DFT results

We ran r2SCAN with spin–orbit coupling on KAlB14 (space group Imma) and found that its valence-band spin splitting is 0.00 meV, its valence-band spin-splitting strength α_v is 0.00 eV Å, its CB spin splitting is 0.00 meV and its spin-splitting coefficient α_CB is 0.00 eV Å.
When Ag3AsS4 (space group I-42m) is calculated with r2SCAN with spin–orbit coupling, the valence-band spin splitting is 55 meV and the CB spin splitting is 0.00 meV.
When RbSCN (space group Pnma) is calculated with r2SCAN with spin–orbit coupling, the valence-band spin splitting is 0.00 meV, the valence-band spin-splitting strength α_v is 0.00 eV Å, the CB spin splitting is 0.00 meV and the spin-splitting coefficient α_CB is 0.00 eV Å.
We ran r2SCAN with spin–orbit coupling on LiMgInCl6 (space group P-31c) and found that its valence-band spin splitting is 0.00 meV, its valence-band spin-splitting strength α_v is 0.00 eV Å, its CB spin splitting is 0.00 meV and its spin-splitting coefficient α_CB is 0.00 eV Å.
We ran r2SCAN with spin–orbit coupling on NaSn2(PO4)3 (space group R-3) and found that its valence-band spin splitting is 0.00 meV, its valence-band spin-splitting strength α_v is 0.00 eV Å, its CB spin splitting is 0.00 meV and its spin-splitting coefficient α_CB is 0.00 eV Å.
When Fr2InGaI6 (space group Fm-3m) is calculated with r2SCAN with spin–orbit coupling, the valence-band spin splitting is 0.00 meV, the valence-band spin-splitting strength α_v is 0.00 eV Å, the CB spin splitting is 0.00 meV and the spin-splitting coefficient α_CB is 0.00 eV Å.
We ran r2SCAN with spin–orbit coupling on KLi2Sb3S6 (space group C2/m) and found that its valence-band spin splitting is 0.00 meV, its valence-band spin-splitting strength α_v is 0.00 eV Å, its CB spin splitting is 0.00 meV and its spin-splitting coefficient α_CB is 0.00 eV Å.
When ullmannite-type IrSbSe is calculated with r2SCAN with spin–orbit coupling, the valence-band spin splitting is 170 meV and the CB spin splitting is 72 meV.
When LaMgReO6 (space group P312) is calculated with r2SCAN with spin–orbit coupling, the valence-band spin splitting is 41 meV, the CB spin splitting is 6 meV and the spin-splitting coefficient α_CB is 0.12 eV Å.
When C3H20Cl2N2O5Pt (space group P-1) is calculated with r2SCAN with spin–orbit coupling, the valence-band spin splitting is 0.00 meV, the valence-band spin-splitting strength α_v is 0.00 eV Å, the CB spin splitting is 0.00 meV and the spin-splitting coefficient α_CB is 0.00 eV Å.
When RbAuI2Br2 (space group P2_1/c) is calculated with r2SCAN with spin–orbit coupling, the valence-band spin splitting is 0.00 meV, the valence-band spin-splitting strength α_v is 0.00 eV Å, the CB spin splitting is 0.00 meV and the spin-splitting coefficient α_CB is 0.00 eV Å.
We ran r2SCAN with spin–orbit coupling on Al4As2O9 (space group Pbam) and found that its valence-band spin splitting is 0.00 meV, its valence-band spin-splitting strength α_v is 0.00 eV Å, its CB spin splitting is 0.00 meV and its spin-splitting coefficient α_CB is 0.00 eV Å.
When LiBiBr4 (space group C2/m) is calculated with r2SCAN with spin–orbit coupling, the valence-band spin splitting is 0.00 meV, the valence-band spin-splitting strength α_v is 0.00 eV Å, the CB spin splitting is 0.00 meV and the spin-splitting coefficient α_CB is 0.00 eV Å.
When C11H9Cl2N3O (space group P-1) is calculated with r2SCAN with spin–orbit coupling, the valence-band spin splitting is 0.00 meV, the valence-band spin-splitting strength α_v is 0.00 eV Å, the CB spin splitting is 0.00 meV and the spin-splitting coefficient α_CB is 0.00 eV Å.
We ran r2SCAN with spin–orbit coupling on (N2H6)(AsF3)F2 (space group Ama2) and found that its valence-band spin splitting is 0.00 meV, its CB spin splitting is 0.00 meV and its spin-splitting coefficient α_CB is 0.13 eV Å.
When K5AuAs2 (space group P6_3/mmc) is calculated with r2SCAN with spin–orbit coupling, the valence-band spin splitting is 0.00 meV, the valence-band spin-splitting strength α_v is 0.00 eV Å, the CB spin splitting is 0.00 meV and the spin-splitting coefficient α_CB is 0.00 eV Å.